DFT results

Y2Zr5N8 [R-3m]
functional: r²SCAN
heat of formation: -1.82 eV/atom

sodium bismuthate [Pn-3, cubic]
functional: r²SCAN
incompressibility: 56 GPa

Fe2IrAl2 (105) [I4/mmm, tetragonal]
functional: r²SCAN
E_surf: 2.11 J/m^2

CaMgSe2 [R-3m, rhombohedral]
functional: r²SCAN
volumetric mass density: 3.97 g/cc
energy relative to competing phases: 27 meV/atom
cohesive energy Ec: 4.08 eV/atom

FeAlO3 [R-3, rhombohedral]
functional: r²SCAN+U
volumetric mass density: 4.63 g/cc
energy relative to competing phases: 38 meV/atom

Fe6CoAl [P4/mmm, tetragonal]
functional: r²SCAN
maximum on-site magnetic moment: 2.81 μ_B
magnetization: 2.15 T
magnitude of the spin polarisation P at the Fermi energy: 22 %
energy of the lowest non-ferromagnetic order relative to the ferromagnetic state: 202 meV per magnetic atom

Na2Ir(OH)6 [P-1, triclinic]
functional: HSE
calculated band gap Eg: 2.19 eV

Mg4CdO5 [I4/m, tetragonal]
functional: r²SCAN
heat of formation: -2.58 eV/atom

strontium metaniobate (11-22) [P-31m, trigonal]
functional: r²SCAN
E_surf: 0.78 J/m^2

Ta18W12TlIn5 [Pmm2, orthorhombic]
functional: r²SCAN
mean surface energy of the equilibrium morphology: 0.60 J/m^2
proportion of the equilibrium particle surface occupied by the dominant facet type: 83 %
particle flatness (Wulff model): 9.02
elongation of the Wulff shape: 1.08
particle sphericity from the Wulff construction: 0.45

Ta2VB4 [Immm, orthorhombic]
functional: r²SCAN
heat of formation: -0.80 eV/atom

Na3LiSi3B9 [R-3m, rhombohedral]
functional: r²SCAN+rVV10, with faces that a learned potential relaxed and DFT didn't
5 nm particle formation energy from slabs optimized with a machine learning potential rather than DFT: -0.034 eV/atom

V2W9Sn [I4/mmm, tetragonal]
functional: r²SCAN
remark: the magnetic order is undecided
maximum on-site magnetic moment: 1.12 μ_B
magnetization: 0.00 T
magnitude of the spin polarisation P at the Fermi energy: 0.00 %
energy of the lowest non-ferromagnetic order relative to the ferromagnetic state: -2 meV per magnetic atom

SnIrTe [P21/c, monoclinic]
functional: r²SCAN+rVV10
magnetic moment per atom: 0.00 Bohr magnetons per atom

Pb2Pa2O7 [Fd-3m, cubic]
functional: HSE
calculated band gap Eg: 2.70 eV

La5RhSn4 (041) [Cmcm, orthorhombic]
functional: r²SCAN
E_surf: 0.73 J/m^2